Relaxed structures from a DFT study of Cu on Si's site at the C core of the basal 90° Shockley partial in SiC (P63mc)

They can include metastable forms and reference structures, such as a clean host or a free molecule. Learned potentials proposed many of the starting structures, and made any amorphous part.

The defect in the dipole's cell (C448CuSi447, net moment 1 μB), relaxed in r2SCAN:
896
Lattice="19.5304 -20.1947 -1.4829 17.7455 20.1947 1.5496 0 0 12.3107" pbc="T T T"
C 7.025 -2.97 -0.068
Si 5.345 -2.252 -0.09
C 19.105 -17.97 -0.033
Si 20.903 -17.344 -0.032
C 20.985 -15.451 -0.008
C 15.69 -15.426 -0.014
Si 17.463 -14.802 -0.008
Si 22.777 -14.825 -0.001
C 17.5 -12.909 0.013
C 22.815 -12.92 0.024
Si 15.737 -12.278 0.014
Si 21.042 -12.286 0.022
Si 26.389 -12.307 0.046
C 10.429 -10.419 0.024
C 15.737 -10.399 0.032
C 21.052 -10.391 0.04
Si 13.964 -9.783 0.033
Si 19.273 -9.761 0.04
Si 24.619 -9.744 0.049
C 8.648 -7.956 0.008
Si 10.422 -7.366 0.038
C 31.814 -5.314 0.027
Si 6.942 -4.853 -0.025
Si 28.18 -4.572 0.036
C 33.738 -2.81 -0.006
C 28.17 -2.599 0.001
Si 31.969 -2.148 -0.023
C 26.398 -10.39 0.052
C 13.942 -7.905 0.05
C 19.25 -7.865 0.059
C 24.615 -7.827 0.064
C 29.973 -7.819 0.051
Si 15.699 -7.265 0.057
Si 21.022 -7.23 0.065
Si 26.399 -7.173 0.066
C 10.415 -5.517 0.062
C 15.649 -5.385 0.078
C 20.968 -5.339 0.085
C 26.383 -5.253 0.08
Si 12.147 -4.837 0.077
Si 17.395 -4.732 0.086
Si 22.737 -4.692 0.093
C 12.099 -2.961 0.116
C 17.283 -2.84 0.107
C 22.62 -2.799 0.123
Si 15.489 -2.226 0.115
Si 20.792 -2.187 0.115
Si 26.224 -2.074 0.131
C 15.276 -0.34 0.129
C 20.575 -0.304 0.134
Si 18.768 0.321 0.122
Si 10.346 -2.447 0.154
Si 13.446 0.267 0.175
Si 24.045 0.37 0.193
C 25.84 -0.219 0.299
C 9.862 -0.612 0.422
C 8.441 -0.566 1.104
C 29.622 -0.194 1.302
C 2.942 -0.317 1.417
Si 4.77 0.299 1.375
Si 31.413 0.386 1.425
C 4.941 2.187 1.435
Si 6.78 2.774 1.444
Si 18.246 -17.333 1.508
C 23.658 -15.469 1.534
C 18.329 -15.442 1.528
Si 14.833 -14.778 1.528
Si 20.111 -14.812 1.534
C 14.857 -12.896 1.549
Si 7.768 -7.356 1.541
C 7.784 -5.499 1.526
C 4.443 -2.875 1.455
C 31 -2.757 1.53
Si 7.915 -2.404 1.461
Si 2.718 -2.213 1.456
Si 34.672 -2.184 1.526
Si 29.209 -2.049 1.5
C 34.884 -0.291 1.489
Si 36.687 0.334 1.502
C 31.587 2.274 1.498
Si 33.361 2.881 1.512
Si 28.166 3.019 1.524
C 6.822 4.681 1.497
C 28.178 4.867 1.54
Si 29.948 5.449 1.538
C 12.207 9.785 1.55
Si 10.43 10.445 1.543
C 15.801 12.312 1.53
C 21.102 12.284 1.536
Si 17.585 12.932 1.528
Si 22.874 12.886 1.538
Si 12.243 12.978 1.528
C 17.647 14.825 1.508
C 22.914 14.766 1.517
Si 14.101 15.487 1.504
Si 19.437 15.452 1.505
C 19.559 17.35 1.475
Si 17.814 17.996 1.473
C 20.152 -12.913 1.556
C 25.489 -12.941 1.578
Si 13.092 -12.275 1.551
Si 18.384 -12.284 1.556
Si 23.713 -12.292 1.568
C 13.088 -10.409 1.568
C 18.389 -10.396 1.575
C 23.725 -10.387 1.584
Si 11.314 -9.811 1.566
Si 16.614 -9.768 1.575
Si 21.942 -9.754 1.583
Si 27.291 -9.741 1.594
C 11.303 -7.95 1.578
C 16.589 -7.879 1.595
C 21.928 -7.85 1.601
C 27.296 -7.813 1.601
Si 13.055 -7.303 1.593
Si 18.352 -7.245 1.601
Si 23.706 -7.207 1.606
Si 29.08 -7.166 1.589
C 13.021 -5.431 1.619
C 18.295 -5.358 1.622
C 23.665 -5.308 1.626
C 29.093 -5.232 1.576
Si 9.55 -4.932 1.606
Si 14.762 -4.768 1.623
Si 20.053 -4.714 1.628
Si 30.925 -4.657 1.563
Si 25.445 -4.643 1.63
C 14.67 -2.89 1.65
Si 18.125 -2.204 1.65
C 10.463 2.211 1.619
C 15.932 2.199 1.641
C 21.246 2.229 1.642
C 26.43 2.389 1.637
Si 12.261 2.767 1.627
Si 17.695 2.835 1.634
Si 22.984 2.876 1.643
C 12.238 4.687 1.595
C 17.611 4.725 1.607
C 22.919 4.76 1.609
Si 8.629 5.302 1.561
Si 14.015 5.335 1.597
Si 19.376 5.363 1.605
Si 24.662 5.429 1.595
C 8.634 7.233 1.554
C 13.993 7.246 1.576
C 19.338 7.257 1.582
C 24.642 7.299 1.578
C 29.954 7.318 1.559
Si 12.204 7.871 1.567
Si 17.556 7.879 1.577
Si 22.868 7.892 1.579
Si 28.179 7.918 1.562
C 17.55 9.771 1.557
C 22.856 9.765 1.564
Si 15.776 10.409 1.55
Si 21.089 10.396 1.557
Si 26.397 10.376 1.567
C 9.572 -3.102 1.666
C 19.934 -2.822 1.651
C 25.35 -2.744 1.667
Si 12.893 -2.293 1.662
Si 23.485 -2.156 1.666
C 12.66 -0.465 1.687
C 17.918 -0.319 1.663
C 23.217 -0.278 1.718
Si 16.101 0.305 1.668
Si 21.416 0.338 1.678
Cu 10.772 0.222 1.909
Si 26.622 0.544 1.881
Si 7.493 0.222 2.784
Si 28.833 0.548 2.806
C 5.63 -0.361 2.885
C 19.105 -17.97 3.045
Si 20.902 -17.345 3.046
Si 6.937 -4.861 3.05
C 7.016 -2.986 3
Si 5.337 -2.257 2.982
C 32.24 -0.262 2.977
Si 2.077 0.322 2.963
Si 34.038 0.349 3.023
C 7.68 2.104 2.977
C 2.243 2.213 2.986
C 34.207 2.239 3.049
C 29.008 2.394 3.042
Si 4.056 2.829 2.982
Si 30.767 2.942 3.044
Si 5.931 5.337 3.037
C 14.978 14.843 3.046
C 20.292 14.808 3.048
Si 22.073 15.421 3.046
Si 16.78 15.466 3.042
C 16.899 17.364 3.017
C 20.985 -15.451 3.069
C 15.69 -15.426 3.063
Si 17.463 -14.803 3.07
Si 22.777 -14.825 3.077
C 17.5 -12.909 3.091
C 22.815 -12.92 3.101
Si 15.737 -12.278 3.092
Si 21.042 -12.286 3.099
Si 26.388 -12.307 3.125
C 10.429 -10.419 3.102
C 15.737 -10.399 3.11
C 21.052 -10.391 3.118
C 26.398 -10.39 3.13
Si 13.963 -9.783 3.111
Si 19.273 -9.761 3.118
Si 24.619 -9.744 3.127
C 8.648 -7.955 3.086
C 13.942 -7.905 3.129
C 19.251 -7.865 3.137
C 24.615 -7.827 3.142
C 29.974 -7.819 3.129
Si 10.422 -7.364 3.118
Si 15.698 -7.264 3.138
Si 21.022 -7.23 3.142
Si 26.399 -7.174 3.143
C 10.413 -5.516 3.143
C 31.814 -5.313 3.105
Si 28.18 -4.572 3.113
C 33.738 -2.81 3.071
C 28.17 -2.599 3.078
Si 31.969 -2.148 3.055
Si 9.546 2.708 3.113
C 9.515 4.653 3.127
C 14.929 4.707 3.142
C 20.273 4.736 3.148
C 25.544 4.831 3.135
C 30.812 4.815 3.072
Si 11.314 5.303 3.125
Si 16.703 5.35 3.14
Si 22.028 5.38 3.144
Si 27.299 5.464 3.09
C 11.309 7.229 3.108
C 16.669 7.251 3.119
C 21.994 7.266 3.121
C 27.294 7.325 3.1
Si 9.53 7.873 3.095
Si 14.883 7.875 3.112
Si 20.218 7.882 3.118
Si 25.519 7.91 3.113
C 9.537 9.796 3.083
C 14.882 9.775 3.093
C 20.207 9.767 3.099
C 25.511 9.77 3.107
Si 13.105 10.42 3.086
Si 18.438 10.403 3.092
Si 23.737 10.383 3.1
C 13.128 12.333 3.07
C 18.459 12.3 3.071
C 23.74 12.257 3.082
Si 14.921 12.946 3.066
Si 20.235 12.918 3.07
C 15.647 -5.384 3.162
C 20.968 -5.339 3.163
C 26.383 -5.253 3.157
Si 12.136 -4.818 3.16
Si 17.392 -4.731 3.165
Si 22.737 -4.692 3.171
C 12.073 -2.928 3.2
C 17.276 -2.838 3.187
C 22.619 -2.798 3.2
Si 10.309 -2.383 3.217
Si 15.478 -2.226 3.19
Si 20.791 -2.187 3.193
Si 26.224 -2.074 3.208
C 15.24 -0.34 3.211
C 20.573 -0.304 3.212
Si 13.382 0.268 3.234
Si 18.765 0.322 3.2
C 13.222 2.164 3.177
C 18.601 2.214 3.177
C 23.865 2.26 3.188
Si 15.002 2.811 3.169
Si 20.353 2.85 3.176
Si 25.568 2.969 3.174
Si 24.045 0.37 3.271
C 25.84 -0.219 3.376
C 9.729 -0.634 3.731
C 8.26 -0.59 4.24
C 29.623 -0.194 4.38
C 4.441 -2.877 4.533
Si 7.866 -2.425 4.548
Si 2.716 -2.215 4.533
C 2.934 -0.319 4.494
Si 4.759 0.295 4.456
Si 31.413 0.386 4.502
C 4.937 2.184 4.515
Si 6.775 2.772 4.525
C 18.012 19.892 4.523
Si 18.246 -17.333 4.586
C 23.656 -15.47 4.613
C 18.329 -15.442 4.606
Si 14.833 -14.778 4.606
Si 20.111 -14.812 4.612
C 14.857 -12.896 4.627
C 20.152 -12.914 4.634
Si 13.091 -12.275 4.629
Si 18.384 -12.284 4.634
Si 23.712 -12.293 4.646
C 13.088 -10.409 4.645
Si 11.314 -9.81 4.644
Si 7.768 -7.355 4.619
C 7.78 -5.497 4.606
Si 30.925 -4.657 4.641
C 31.001 -2.756 4.607
Si 34.672 -2.184 4.604
Si 29.21 -2.049 4.577
C 34.884 -0.291 4.567
Si 36.687 0.333 4.58
C 31.587 2.274 4.576
Si 33.361 2.881 4.59
Si 28.166 3.019 4.602
C 6.818 4.68 4.575
C 28.178 4.867 4.618
Si 8.624 5.302 4.64
Si 29.948 5.449 4.616
C 8.633 7.232 4.636
C 29.954 7.318 4.636
Si 12.203 7.868 4.644
Si 28.179 7.918 4.64
C 12.207 9.783 4.627
C 17.55 9.771 4.634
C 22.856 9.765 4.641
Si 10.43 10.444 4.621
Si 15.776 10.409 4.628
Si 21.088 10.395 4.634
Si 26.397 10.376 4.645
C 15.801 12.312 4.608
C 21.1 12.282 4.614
Si 17.585 12.932 4.606
Si 22.872 12.884 4.616
Si 12.243 12.978 4.606
C 17.647 14.825 4.585
C 22.91 14.762 4.594
Si 14.101 15.487 4.581
Si 19.437 15.452 4.582
C 19.559 17.349 4.551
Si 17.814 17.996 4.55
C 25.487 -12.941 4.656
C 18.389 -10.396 4.652
C 23.725 -10.387 4.661
Si 16.614 -9.768 4.654
Si 21.942 -9.754 4.661
Si 27.291 -9.742 4.672
C 11.303 -7.949 4.657
C 16.589 -7.879 4.673
C 21.928 -7.85 4.678
C 27.296 -7.814 4.679
Si 13.054 -7.299 4.669
Si 18.352 -7.244 4.678
Si 23.707 -7.207 4.684
Si 29.08 -7.166 4.667
C 13.017 -5.425 4.694
C 18.295 -5.357 4.7
C 23.665 -5.308 4.703
C 29.093 -5.232 4.654
Si 9.546 -4.921 4.683
Si 14.751 -4.754 4.701
Si 20.053 -4.714 4.706
Si 25.445 -4.643 4.707
C 9.552 -3.088 4.748
C 14.645 -2.861 4.729
C 19.932 -2.821 4.729
C 25.35 -2.744 4.744
Si 12.857 -2.26 4.748
Si 18.122 -2.202 4.726
Si 23.485 -2.156 4.744
C 17.911 -0.317 4.737
Si 16.091 0.307 4.744
C 10.501 2.106 4.723
C 15.928 2.2 4.715
C 21.246 2.229 4.719
C 26.43 2.389 4.715
Si 12.297 2.774 4.709
Si 17.693 2.835 4.709
Si 22.984 2.876 4.72
C 12.233 4.677 4.674
C 17.61 4.725 4.684
C 22.919 4.76 4.687
Si 14.017 5.333 4.674
Si 19.375 5.363 4.682
Si 24.662 5.429 4.673
C 13.99 7.242 4.653
C 19.337 7.257 4.66
C 24.642 7.299 4.655
Si 17.556 7.878 4.654
Si 22.867 7.892 4.657
C 12.548 -0.378 4.82
C 23.217 -0.278 4.795
Si 21.415 0.338 4.755
Si 10.695 0.225 4.99
Si 26.623 0.544 4.958
Si 7.458 0.207 5.857
Si 28.833 0.548 5.883
C 5.606 -0.362 5.974
Si 2.075 0.322 6.043
C 19.105 -17.97 6.123
Si 20.902 -17.345 6.125
C 20.984 -15.451 6.147
C 15.69 -15.426 6.141
Si 17.463 -14.802 6.148
Si 6.931 -4.864 6.134
C 7 -2.995 6.094
C 33.739 -2.81 6.149
Si 5.327 -2.258 6.067
Si 31.97 -2.149 6.133
C 32.24 -0.262 6.055
Si 34.039 0.349 6.101
C 7.678 2.105 6.054
C 2.241 2.213 6.064
C 34.207 2.239 6.127
C 29.008 2.394 6.119
Si 4.054 2.828 6.061
Si 30.767 2.942 6.122
C 30.812 4.815 6.15
Si 5.929 5.336 6.115
C 13.128 12.332 6.147
C 18.458 12.299 6.149
Si 14.921 12.946 6.143
Si 20.234 12.917 6.148
C 14.978 14.843 6.124
C 20.291 14.807 6.126
Si 22.071 15.419 6.124
Si 16.78 15.466 6.12
C 16.899 17.364 6.095
Si 22.776 -14.825 6.155
C 17.5 -12.909 6.169
C 22.814 -12.92 6.179
Si 15.736 -12.278 6.169
Si 21.042 -12.286 6.177
Si 26.388 -12.309 6.202
C 10.428 -10.419 6.18
C 15.736 -10.399 6.188
C 21.052 -10.391 6.195
C 26.399 -10.391 6.207
Si 13.963 -9.781 6.188
Si 19.273 -9.761 6.195
Si 24.619 -9.744 6.205
C 8.648 -7.954 6.164
C 13.941 -7.902 6.205
C 19.251 -7.864 6.214
C 24.616 -7.828 6.219
C 29.974 -7.819 6.206
Si 10.421 -7.36 6.195
Si 15.697 -7.261 6.213
Si 21.022 -7.23 6.22
Si 26.399 -7.174 6.221
C 10.413 -5.51 6.22
C 15.644 -5.377 6.236
C 20.968 -5.339 6.24
C 26.384 -5.253 6.235
C 31.814 -5.313 6.183
Si 12.139 -4.818 6.238
Si 17.391 -4.728 6.241
Si 22.737 -4.692 6.248
Si 28.18 -4.572 6.191
C 28.17 -2.599 6.156
Si 9.539 2.702 6.218
C 9.523 4.635 6.197
C 14.932 4.711 6.22
C 20.273 4.737 6.226
C 25.544 4.831 6.213
Si 11.318 5.3 6.205
Si 16.706 5.353 6.218
Si 22.028 5.38 6.221
Si 27.299 5.464 6.168
C 11.309 7.225 6.186
C 16.67 7.252 6.196
C 21.994 7.266 6.199
C 27.294 7.325 6.177
Si 9.53 7.873 6.172
Si 14.883 7.874 6.189
Si 20.218 7.882 6.195
Si 25.519 7.91 6.19
C 9.537 9.796 6.161
C 14.882 9.775 6.17
C 20.207 9.766 6.176
C 25.511 9.771 6.185
Si 13.105 10.42 6.163
Si 18.437 10.403 6.17
Si 23.737 10.383 6.178
C 23.74 12.257 6.16
C 12.079 -2.932 6.282
C 17.274 -2.836 6.263
C 22.619 -2.798 6.278
Si 10.317 -2.399 6.315
Si 15.476 -2.22 6.27
Si 20.791 -2.187 6.27
Si 26.224 -2.074 6.286
C 15.243 -0.335 6.293
C 20.572 -0.304 6.288
Si 13.415 0.281 6.333
Si 18.763 0.322 6.275
Si 24.045 0.37 6.348
C 13.238 2.173 6.264
C 18.6 2.214 6.253
C 23.865 2.26 6.266
Si 15.013 2.818 6.251
Si 20.353 2.85 6.252
Si 25.568 2.969 6.251
C 25.84 -0.219 6.454
C 9.884 -0.567 6.643
C 8.308 -0.56 7.272
C 29.623 -0.194 7.457
Si 4.752 0.295 7.536
C 4.435 -2.877 7.615
Si 7.889 -2.396 7.611
Si 2.713 -2.214 7.614
C 2.93 -0.318 7.576
C 34.884 -0.291 7.646
Si 31.413 0.386 7.58
C 4.936 2.185 7.593
Si 6.776 2.774 7.602
C 19.558 17.349 7.63
Si 17.813 17.996 7.628
C 18.01 19.892 7.602
Si 18.246 -17.333 7.664
C 23.657 -15.469 7.69
C 18.329 -15.442 7.684
Si 14.833 -14.778 7.683
Si 20.111 -14.812 7.689
C 14.857 -12.896 7.705
C 20.152 -12.913 7.711
C 25.487 -12.94 7.733
Si 13.091 -12.274 7.706
Si 18.383 -12.284 7.711
Si 23.712 -12.292 7.723
C 13.088 -10.409 7.722
C 18.389 -10.395 7.73
C 23.725 -10.386 7.739
Si 11.314 -9.81 7.721
Si 16.614 -9.767 7.73
Si 21.942 -9.753 7.738
Si 27.291 -9.741 7.749
C 11.303 -7.948 7.733
C 16.589 -7.877 7.749
Si 7.768 -7.354 7.698
Si 13.055 -7.301 7.746
Si 29.08 -7.166 7.744
C 7.781 -5.498 7.684
C 29.093 -5.232 7.732
Si 30.926 -4.657 7.718
C 31.001 -2.756 7.685
Si 34.673 -2.184 7.682
Si 29.209 -2.049 7.655
Si 36.688 0.333 7.659
C 31.587 2.274 7.653
Si 33.361 2.881 7.667
Si 28.166 3.019 7.68
C 6.819 4.682 7.653
C 28.178 4.867 7.696
Si 8.626 5.295 7.717
Si 29.948 5.449 7.694
C 8.635 7.227 7.71
C 13.991 7.242 7.731
C 19.338 7.257 7.737
C 24.642 7.299 7.733
C 29.954 7.318 7.714
Si 12.203 7.868 7.722
Si 17.557 7.879 7.732
Si 22.867 7.892 7.734
Si 28.179 7.919 7.718
C 12.207 9.783 7.705
C 17.55 9.771 7.712
C 22.856 9.765 7.719
Si 10.43 10.445 7.698
Si 15.776 10.409 7.705
Si 21.088 10.394 7.712
Si 26.397 10.377 7.723
C 15.801 12.311 7.685
C 21.099 12.281 7.691
Si 17.585 12.932 7.684
Si 22.87 12.882 7.694
Si 12.243 12.978 7.683
C 17.646 14.825 7.663
C 22.906 14.758 7.673
Si 14.101 15.487 7.659
Si 19.436 15.451 7.66
C 21.928 -7.85 7.756
C 27.296 -7.813 7.756
Si 18.352 -7.244 7.755
Si 23.707 -7.207 7.761
C 13.02 -5.427 7.771
C 18.295 -5.356 7.776
C 23.665 -5.308 7.781
Si 9.544 -4.918 7.76
Si 14.753 -4.754 7.779
Si 20.053 -4.714 7.783
Si 25.445 -4.643 7.785
C 9.558 -3.086 7.829
C 14.65 -2.861 7.809
C 19.933 -2.821 7.806
C 25.351 -2.744 7.822
Si 12.867 -2.26 7.829
Si 18.123 -2.202 7.803
Si 23.486 -2.156 7.821
C 17.916 -0.317 7.815
Si 16.101 0.309 7.823
Si 21.416 0.338 7.831
C 10.508 2.093 7.807
C 15.934 2.202 7.795
C 21.246 2.229 7.797
C 26.43 2.389 7.792
Si 12.303 2.775 7.796
Si 17.697 2.837 7.788
Si 22.984 2.876 7.798
C 12.235 4.677 7.754
C 17.612 4.726 7.762
C 22.919 4.76 7.764
Si 14.019 5.334 7.754
Si 19.377 5.364 7.76
Si 24.662 5.429 7.751
C 12.576 -0.375 7.908
C 23.217 -0.278 7.872
Si 26.623 0.544 8.036
Si 10.711 0.197 8.065
Si 7.493 0.213 8.915
C 5.625 -0.359 9.042
Si 28.833 0.548 8.961
Si 5.335 -2.253 9.14
C 32.24 -0.262 9.133
Si 2.079 0.322 9.125
C 7.685 2.11 9.13
C 2.243 2.213 9.143
Si 4.056 2.829 9.139
C 19.105 -17.97 9.201
Si 20.902 -17.344 9.202
C 20.984 -15.451 9.225
C 15.69 -15.426 9.219
Si 17.463 -14.802 9.225
Si 22.777 -14.824 9.232
C 17.5 -12.909 9.246
Si 15.737 -12.278 9.247
C 8.649 -7.955 9.242
Si 6.936 -4.855 9.207
C 7.013 -2.98 9.162
C 33.739 -2.81 9.227
C 28.17 -2.599 9.234
Si 31.97 -2.148 9.21
Si 34.039 0.349 9.179
C 34.207 2.239 9.204
C 29.008 2.394 9.197
Si 30.767 2.942 9.2
C 30.812 4.815 9.227
Si 5.929 5.339 9.192
Si 27.299 5.464 9.246
Si 9.53 7.875 9.248
C 9.537 9.797 9.237
C 14.882 9.775 9.247
Si 13.105 10.421 9.241
Si 18.437 10.403 9.248
C 13.128 12.333 9.224
C 18.458 12.299 9.226
C 23.74 12.257 9.238
Si 14.921 12.946 9.221
Si 20.234 12.917 9.226
C 14.978 14.843 9.202
C 20.29 14.807 9.204
Si 22.07 15.419 9.203
Si 16.781 15.466 9.198
C 16.899 17.364 9.173
C 22.815 -12.919 9.257
Si 21.042 -12.286 9.255
Si 26.388 -12.305 9.278
C 10.429 -10.419 9.257
C 15.737 -10.4 9.265
C 21.052 -10.391 9.273
C 26.398 -10.389 9.285
Si 13.964 -9.783 9.265
Si 19.273 -9.761 9.273
Si 24.619 -9.743 9.282
C 13.943 -7.905 9.281
C 19.251 -7.865 9.291
C 24.615 -7.827 9.297
C 29.974 -7.819 9.284
Si 10.422 -7.361 9.272
Si 15.698 -7.262 9.29
Si 21.022 -7.23 9.297
Si 26.399 -7.173 9.299
C 10.414 -5.512 9.295
C 15.646 -5.379 9.313
C 20.968 -5.339 9.317
C 26.384 -5.253 9.313
C 31.814 -5.313 9.26
Si 12.142 -4.823 9.314
Si 17.393 -4.729 9.319
Si 22.737 -4.692 9.326
Si 28.18 -4.572 9.269
C 17.278 -2.837 9.341
Si 15.484 -2.22 9.349
Si 20.792 -2.187 9.347
C 13.244 2.173 9.346
C 18.603 2.215 9.331
C 23.865 2.26 9.343
Si 9.547 2.703 9.299
Si 15.018 2.819 9.331
Si 20.354 2.851 9.331
Si 25.568 2.969 9.329
C 9.526 4.636 9.273
C 14.934 4.712 9.299
C 20.274 4.737 9.304
C 25.544 4.831 9.29
Si 11.32 5.303 9.285
Si 16.708 5.354 9.296
Si 22.028 5.38 9.299
C 11.309 7.227 9.263
C 16.67 7.253 9.274
C 21.995 7.267 9.277
C 27.294 7.324 9.255
Si 14.884 7.875 9.268
Si 20.218 7.882 9.273
Si 25.519 7.91 9.268
C 20.207 9.767 9.254
C 25.511 9.771 9.262
Si 23.737 10.383 9.256
C 12.086 -2.937 9.359
C 22.62 -2.798 9.355
Si 10.327 -2.404 9.395
Si 26.224 -2.074 9.364
C 15.257 -0.335 9.372
C 20.576 -0.304 9.365
Si 13.433 0.281 9.417
Si 18.77 0.322 9.352
Si 24.045 0.37 9.425
C 25.84 -0.219 9.532
C 9.902 -0.569 9.72
C 8.321 -0.553 10.344
C 29.623 -0.194 10.535
Si 4.78 0.296 10.613
Si 18.246 -17.333 10.741
C 4.446 -2.873 10.693
Si 7.895 -2.388 10.683
Si 2.72 -2.213 10.692
Si 29.209 -2.049 10.733
C 2.947 -0.317 10.657
C 34.883 -0.291 10.723
Si 36.687 0.334 10.737
Si 31.413 0.386 10.658
C 4.943 2.186 10.67
C 31.587 2.274 10.731
Si 6.781 2.778 10.676
Si 33.361 2.881 10.745
C 6.82 4.685 10.728
C 17.647 14.825 10.741
Si 14.101 15.487 10.737
Si 19.437 15.452 10.739
C 19.558 17.35 10.711
Si 17.814 17.996 10.708
C 18.013 19.892 10.683
C 23.658 -15.469 10.767
C 18.329 -15.442 10.761
Si 14.833 -14.778 10.761
Si 20.111 -14.812 10.767
C 14.857 -12.896 10.782
C 20.152 -12.913 10.789
C 25.489 -12.94 10.811
Si 13.092 -12.275 10.784
Si 18.384 -12.284 10.789
Si 23.713 -12.292 10.801
C 13.089 -10.409 10.8
C 18.389 -10.396 10.807
C 23.725 -10.386 10.817
Si 11.314 -9.811 10.799
Si 16.614 -9.768 10.808
Si 21.942 -9.753 10.816
Si 27.291 -9.741 10.827
C 11.303 -7.95 10.81
C 16.589 -7.88 10.826
C 21.928 -7.85 10.833
C 27.296 -7.813 10.834
Si 7.767 -7.354 10.775
Si 13.057 -7.306 10.822
Si 18.353 -7.245 10.833
Si 23.706 -7.207 10.839
Si 29.08 -7.166 10.822
C 7.78 -5.497 10.76
C 13.024 -5.435 10.845
C 29.093 -5.232 10.809
Si 9.544 -4.927 10.835
Si 30.925 -4.657 10.796
C 31 -2.756 10.763
Si 34.672 -2.184 10.76
Si 28.165 3.019 10.757
C 12.237 4.68 10.832
C 17.613 4.726 10.84
C 22.919 4.76 10.842
C 28.178 4.867 10.773
Si 8.626 5.309 10.79
Si 14.02 5.335 10.832
Si 19.377 5.364 10.838
Si 24.662 5.429 10.828
Si 29.948 5.449 10.771
C 8.633 7.236 10.783
C 13.992 7.244 10.809
C 19.338 7.258 10.815
C 24.642 7.299 10.811
C 29.954 7.318 10.792
Si 12.204 7.871 10.8
Si 17.557 7.879 10.81
Si 22.867 7.892 10.812
Si 28.179 7.918 10.795
C 12.207 9.785 10.782
C 17.55 9.772 10.79
C 22.856 9.765 10.797
Si 10.43 10.445 10.776
Si 15.776 10.409 10.783
Si 21.088 10.395 10.79
Si 26.397 10.377 10.8
C 15.801 12.312 10.763
C 21.1 12.283 10.769
Si 17.585 12.932 10.762
Si 22.872 12.885 10.771
Si 12.243 12.978 10.761
C 22.91 14.763 10.75
C 18.296 -5.358 10.853
C 23.665 -5.308 10.859
Si 14.756 -4.758 10.856
Si 20.054 -4.714 10.861
Si 25.445 -4.643 10.863
C 9.559 -3.096 10.899
C 14.657 -2.865 10.885
C 19.936 -2.822 10.883
C 25.35 -2.744 10.9
Si 12.876 -2.267 10.904
Si 18.128 -2.203 10.881
Si 23.485 -2.156 10.899
C 17.926 -0.318 10.891
Si 16.115 0.308 10.9
Si 21.416 0.338 10.91
C 10.511 2.102 10.885
C 15.936 2.201 10.874
C 21.246 2.229 10.875
C 26.429 2.389 10.87
Si 12.307 2.777 10.877
Si 17.698 2.837 10.867
Si 22.984 2.876 10.876
C 12.588 -0.381 10.977
C 23.217 -0.278 10.95
Si 10.741 0.217 11.142
Si 26.622 0.544 11.114
Si 7.54 0.239 11.991
Si 28.833 0.548 12.038
C 5.66 -0.358 12.133
C 32.24 -0.262 12.21
Si 2.08 0.323 12.198
C 7.694 2.124 12.206
C 2.243 2.214 12.219
Si 4.057 2.83 12.215
Si 34.038 0.349 12.256
C 34.207 2.239 12.282
C 29.008 2.394 12.275
Si 30.767 2.942 12.277
C 9.52 4.666 12.335
C 30.812 4.815 12.305
Si 5.932 5.338 12.27
Si 27.299 5.464 12.323
C 11.311 7.233 12.34
C 27.294 7.325 12.333
Si 9.53 7.875 12.325
Si 14.884 7.876 12.346
Si 25.519 7.91 12.346
C 9.537 9.797 12.315
C 14.882 9.776 12.325
C 20.207 9.767 12.332
C 25.51 9.77 12.34
Si 13.105 10.421 12.319
Si 18.438 10.403 12.325
Si 23.737 10.383 12.333
C 13.128 12.333 12.302
C 18.459 12.3 12.304
C 23.74 12.257 12.315
Si 14.921 12.946 12.299
Si 20.235 12.918 12.304
C 14.978 14.843 12.279
C 20.293 14.808 12.282
Si 22.074 15.423 12.281
Si 16.78 15.466 12.276
C 16.898 17.364 12.251
C 13.241 2.164 12.423
C 18.602 2.214 12.41
C 23.865 2.26 12.421
Si 9.553 2.74 12.382
Si 15.011 2.816 12.41
Si 20.353 2.85 12.409
Si 25.568 2.969 12.407
C 14.933 4.711 12.376
C 20.273 4.737 12.382
C 25.544 4.831 12.368
Si 11.319 5.311 12.362
Si 16.706 5.352 12.374
Si 22.028 5.38 12.377
C 16.67 7.252 12.351
C 21.994 7.266 12.355
Si 20.218 7.882 12.351
C 18.013 19.892 13.757
